Calculated properties

Compound; System; Functional; Remark; Result
extra hydrogen atom in an interstitial position near the SiO2/SiC(1-100) boundary (4H polytype); 5.6 Å past interface 2 into the amorphous SiO2, for q = +1 bound to 1 O, for q = -1 bound to 1 O, EF at the 4H-SiC valence-band edge, reference H2 molecules; hybrid DFT (HSE06); "one site in one model; includes a wider rearrangement of the stack; its rebonding leaves an atom further out short of a bond; involves a charge that breaks a bond of the interface's own; the H stays a proton, with its electrons on the stack's own atoms; not converged with the cell's size; its depth differs with its charge; not checked against measurements"; formation energy (charge -1) 1.80 eV
SiHF adsorbed on Ir(100); -; RPBE//rev-vdW-DF2; the same calculation in rev-vdW-DF2 missed its lab check; formation energy (against HF(g), SiH4(g) and H2(g)) -2.59 eV
CH3CHI adsorbed on the (111) face of rhodium after preadsorption of 1.9 C5H4CH3 groups per nm²; surface cell area 1.57 nm²; RPBE//rev-vdW-DF2; "the same calculation in rev-vdW-DF2 missed its lab check on clean surfaces; an adsorbed state may be short-lived"; formation energy (against CH4(g), HI(g) and H2(g)) 2.86 eV